formula & symmetry & system & observed & method & remark & result \\
\hline
Mg$_3$Cu$_5$O$_8$ & Pm & - & - & LDA & - & ΔE$_f$ -1.51 eV/atom \\
SnSb$_2$Se$_2$Te$_2$ & R3m & - & - & LDA+SOC & doubtful: it includes the strain energy of another functional's geometry & ΔE$_f$ -0.21 eV/atom \\
Li$_4$In$_3$CoO$_8$ & C2/m & - & - & PBE+U & - & total magnetic moment per atom 0.00 μB/atom \\
Sr$_2$HfTiO$_6$ & Pmm2 & - & - & MACE-MPA-0 (machine-learned potential) & - & mean atomic volume 13.4 Å³ per atom \\
TiPtNi$_2$Si$_4$ & Pm & at 15 GPa & - & r²SCAN & doubtful: the average over energy may be far from the value at the Fermi level itself, and can even change the other way & D(E) averaged from about 0.2 eV below to about 0.2 eV above E$_F$ 0.474 states/eV per atom \\
La$_2$PtSnO$_6$ & R-3 & - & - & PBE & - & mean atomic volume 14.4 Å³ per atom \\
monoclinic ScAlS₂Se & P2/m & - & - & PET-OMat-S (machine-learned potential) & - & Voigt–Reuss–Hill shear modulus 31.16 GPa; E$_{Hill}$ 78.49 GPa \\
HfZrSn2S8 & Pm & +2% biaxial strain in the (001) plane & - & PBE+D3(BJ) & - & maximum first-shell bond length around sulfur 2.634 Å; strain component in the direction normal to (001) -1.317 % \\
CaF$_2$ & Fm-3m & (001) plane strained biaxially by +0.5% & - & PBE & doubtful & harmonic average of the effective mass of holes over crystal directions 2.024 m₀ \\
ScCr$_4$As$_2$ & P4$_2$/mnm & - & - & PBE & - & total magnetic moment per atom 0.00 μB/atom \\
TiCoNi$_3$Si$_{10}$ & R3m & - & - & PET-OMat-S (machine-learned potential) & - & K$_0$ 138 GPa \\
W$_2$MoPd$_3$Si$_3$ & I4mm & - & - & r²SCAN & - & mean atomic volume 14.4 Å³ per atom \\
InPbSe$_2$ & P4/mmm & - & - & MACE-MPA-0 (machine-learned potential) & - & minimum optical phonon frequency ω$_{min}$ at the Γ point (imaginary modes negative) 31.80 cm⁻¹ \\
MnFe$_6$Pt & Cmmm & at 4.5 GPa & - & r²SCAN & - & total magnetic moment per atom 2.51 μB/atom \\
Co$_2$PtNiAs$_2$ & P-62m & - & - & LDA & doubtful: it includes the strain energy of another functional's geometry & ΔE$_f$ -0.02 eV/atom \\
WMoSe$_2$Te$_2$ & P-6m2 & (0001) plane strained biaxially by +1.5% & - & r2SCAN+D3(BJ) & - & mean atomic volume 23.4 Å³ per atom \\
MgZn3O4 & I-42m & +3% biaxial strain in the (100) plane & - & rigid-ion Morse (force field) & - & strain energy 3.963 meV per atom; average of the two in-plane principal stresses (tension taken as positive) 1.620 GPa \\
SnGe$_2$Si$_5$ & R3m & - & - & PBE & doubtful: the gap is so narrow that the bands may be crossed or inverted & calculated band gap 0.13 eV \\
SrLaGaO4 & I4mm & +1% uniaxial strain along [110] & - & LDA & - & harmonic average of the effective mass of holes over crystal directions 2.186 m₀ \\
W$_4$S$_7$Se & P3m1 & - & - & GFN1-xTB (tight binding) & - & calculated band gap 1.23 eV \\
CuS & P4$_2$/mmc & at 20 GPa & CuS (covellite, P63/mmc) at ambient pressure: density 4.6 g/cm³ & PBE & - & unit cell dimension a 3.173 Å; cell parameter along the c axis 6.018 Å; density 5.239 g/cm^3; mean nearest-neighbor separation 2.187 Å; minimum first-shell distance around Cu 2.187 Å; maximum first-shell bond length around copper 2.187 Å \\
InBiSb4Se6Te3 & - & sheet, +4.8% biaxial strain in its plane & - & RPBE & doubtful & ionization potential 5.47 eV \\
Cs$_2$AuMnCl$_6$ & P-3m1 & - & - & PBEsol & - & total magnetic moment per atom 0.43 μB/atom \\
cubic SrF2 & Fm-3m & -2.25% biaxial strain in the (001) plane & unstrained SrF2 (Fm-3m): static permittivity 6.48 & PBEsol & - & static relative permittivity 6.7 \\
hcp Ir & P63/mmc & +2% biaxial strain in the (0001) plane, other dimensions held & - & MEAM (force field) & without LO-TO splitting & maximum zone-center phonon frequency (no LO-TO splitting) 262 cm⁻¹ \\
Ga$_5$P$_3$As$_2$ & R3m & - & - & PBE & - & elastic constant C$_{13}$ 30.68 GPa; elastic constant C$_{33}$ 149.2 GPa; elastic constant C$_{44}$ 41.57 GPa; isotropic Poisson ratio (VRH) 0.227; Vickers hardness (empirical model) 7.062 GPa; polycrystalline P-wave velocity 5.439 km s⁻¹ \\
In$_2$Ga$_2$Al$_3$As$_7$ & I-4m2 & lattice parameters set to In$_2$Ga$_2$Al$_3$P$_7$ values & - & r²SCAN & - & harmonic average of the effective mass of holes over crystal directions 0.216 m₀ \\
SnMoS$_4$ & P2/m & lattice parameters set to SnMoSe$_4$ values & - & r2SCAN+rVV10 & - & D(E) averaged from about 0.2 eV below to about 0.2 eV above E$_F$ 0.352 states/eV per atom \\
GaAl$_6$P$_7$ & Cm & (010) plane strained biaxially by -2% & - & r²SCAN & - & maximum first-shell bond length around gallium 2.360 Å; strain component in the direction normal to (010) 1.291 % \\
Hg2SeTe & P3m1 & - & - & PBE0 & doubtful: the k-mesh, or the interpolation on it, may be too coarse & calculated band gap 0.61 eV \\
Li$_2$TiSiO$_5$ & P4/nmm & (001) plane strained biaxially by +0.75% & - & r²SCAN & - & electron effective mass m* 2.36 m₀ \\
α-WO$_3$ & P4/nmm & - & a = 5.25, c = 3.915 Å (α (tetragonal), phase stable 720 to 900 C); WO3 (P21/c): density 7.16 g/cm³ & PBEsol & - & density 6.924 g/cm^3; unit cell dimension a 5.314 Å; cell parameter along the c axis 3.938 Å \\